First-principles data

* Cr2ZrVO6 (P-31c): r2SCAN meta-GGA bulk modulus 225 GPa
* Ti4NbN5 (C2/m): r2SCAN meta-GGA net moment 0.0 μB/atom
* La2LuTh4N7 (P1): r2SCAN meta-GGA least plasma energy over polarisations 4.20 eV, ratio of the second-greatest to the greatest of the three principal plasma energies 0.94, share of sunlight that a flat surface absorbs 45 %, transmittance of daylight through a film 10 nm thick 87 %, plasmonic quality −ε1/ε2 at 633 nm 0.52, reflectance at 633 nm 32 %
* SiSeS (I-42d), gap: HSE06, wavelength: 193, period: 100, width: 30, height: 150: an index that was given by hand (remark: with an index that was given by hand) wire-grid extinction ratio at 193 nm 51.8 dB, wire-grid transmittance at 193 nm 27 %, film's refractive index n at 193 nm 2.24, film's extinction coefficient k at 193 nm 1.19
* LiAgAl2S4(101) (I-4): r2SCAN+rVV10 surface energy 0.7 J/m2
* Sn2TeSe (P21), temperature: 600, bands: hse06, carriers: electrons, doping: 19: strained cells' stresses (r2SCAN+rVV10) longitudinal modulus, as AMSET was given it 50 GPa
* Sr3PbTe4 (Pm-3m): HSE06 hybrid DFT calculated least direct gap 1.83 eV
* SrPb2CdO6 (R3): r2SCAN meta-GGA energy of formation -1.5 eV/atom
* AlTi2AsO8 (C222): HSE06 hybrid DFT calculated band gap 4.0 eV
* MgZnSc6Ti8N16 (P222): r2SCAN meta-GGA width of the clear window above the lowest plasmon 0.00 eV, width of the hyperbolic range of photon energy 0.00 eV, chroma C* 13, lightness L* 56, redness a* -13, yellowness b* -2
* α-SnS (Pnma), temperature: 600, bands: hse06, doping: 19: r2SCAN's bands fitted to HSE06's (with spin-orbit coupling) band gap of the bands used, in HSE06 with spin-orbit coupling, negative for an overlap 1.16 eV
* Zn3Ni13O16 (Pm-3n): r2SCAN+U energy of formation -1.3 eV/atom